r²SCAN on r²SCAN+rVV10 geometries gives an F atom (in C5H2F6O2; bonded to C; one of 6 alike) of reacted hexafluoroacetylacetone (enol) (inserted into a surface Si-Si bond) on NH2/H-terminated Si(100)-(2×1) (one of each per dimer, all NH2 on the same side of the dimer row) (surface concentration Γ = 0.85 nm⁻²) (remark: other products may be lower) a Bader charge of F (ground state) of -0.67 e, a Bader charge of F (with the core hole, counting its charge) of 0.06 e, an adsorbate's gain of Bader electrons with the core hole (which overstates the charge transfer) of 0.20 and a range of the initial-state F 1s shifts over the like atoms (highest less lowest) of 0.36 eV.
r²SCAN on r²SCAN+rVV10 geometries gives an F atom (bonded to 2 Hf of the surface) of reacted XeF2 (split into Xe (with no bond to the surface) and 2 × F (on Hf)) on hydroxylated monoclinic HfO2(001), with 7.6 bridging OH per nm² (coverage 0.95 per nm²) (remark: other products may be lower) a Bader charge of F (ground state) of -0.72 e, a Bader charge of F (with the core hole, counting its charge) of 0.00 e and an adsorbate's gain of Bader electrons with the core hole (which overstates the charge transfer) of 0.26.
r²SCAN on r²SCAN+rVV10 geometries gives a surface F atom (bonded to Si, and to Zr of the adsorbate; level with the adsorbate-free surface's top heavy atom) beside intact adsorbed ZrCl4 on β-Si3N4(0001) carrying 6.0 F nm⁻² and 6.0 NH nm⁻² (surface concentration Γ = 0.67 nm⁻²) a Bader charge of F (ground state) of -0.88 e and a Bader charge of F (with the core hole, counting its charge) of -0.08 e.
r²SCAN on r²SCAN+rVV10 geometries predicts that an F atom (in F3S, which has no bond to the surface; bonded to S; F-S 1.53 Å) of reacted SF6 (split into F3S (with no bond to the surface) and 3 × F (on Ga)) on bare GaAs(110) surface (surface concentration Γ = 0.74 nm⁻²) (remark: other products may be lower) has a Bader charge of F (ground state) of -0.66 e.